| compound | space group | case | theory | remark | result | observed |
|---|---|---|---|---|---|---|
| tetragonal GeS2 | No. 137 | - | HISS | - | calculated max. energy gap near EF 2.519 eV; calculated HOMO-LUMO energy gap ΔEHL 2.519 eV | GeS2 (amorphous): optical gap = 3.07 eV |
| Mn2ZnC | P63/mmc | N substituting for C, 12.5% N | DFT-r2SCAN | - | electronic density of states near the Fermi level (within about 0.4 eV) 0.388 states/eV per atom; spin polarization around the Fermi energy -35.34 %; net spin magnetization integrated over the cell 36.58 μ_B; largest atomic spin magnetic moment 2.568 μ_B | - |
| tetragonal LaRuSn3 | No. 107 | - | DFT-HSE06 | - | calculated electronic band gap 0.00 eV | LaRuSn3 (Pr3Rh4Sn13 type, Pm-3n): band gap = 0 eV (a metal, no gap) |
| 4Hb-TaSe2 | P63/mmc | Ni substituting for Ta (site 2 of 2), 1 in 12 | SevenNet-0 (machine-learned potential) | doubtful: it includes the strain energy of another functional's geometry | substitution energy 1.76 eV | - |